DFT results

Ca-alloyed BaZrO3 perovskite with 1 Ca on the Ba sublattice per 8 formula units, stress-free, space group Pm, pseudocubic axes a ≤ b ≤ c; PBEsol on r²SCAN+rVV10 geometries (remark: not checked against measurements); mean Born effective charge of Zr along a 6.05 e; mean Born effective charge of Zr along b 6.01 e; mean Born effective charge of Zr along c 6.09 e; mean Born effective charge of O along a -2.91 e; mean Born effective charge of O along b -2.89 e; mean Born effective charge of O along c -2.95 e
SrTiO3/SrZrO3 superlattice (perovskite structure, (111) orientation), repeat unit of 3 + 1 cation layers, cell fully relaxed in P-1, pseudocubic a, b, c from shortest to longest; PBEsol on r²SCAN+rVV10 geometries (remark: not checked against measurements); mean Born effective charge of Zr along a 6.67 e; mean Born effective charge of Zr along b 6.70 e; mean Born effective charge of Zr along c 6.74 e; mean Born effective charge of O along a -3.14 e; mean Born effective charge of O along b -3.12 e; mean Born effective charge of O along c -3.15 e